Simulation summary

glassy Hf0.46Ti0.3La0.24O1.88
functional: r2SCAN with HSE06's shift
remark: a learned potential made the glass
computed E_Tauc: 4.376 eV
refractive index (633 nm): 2.147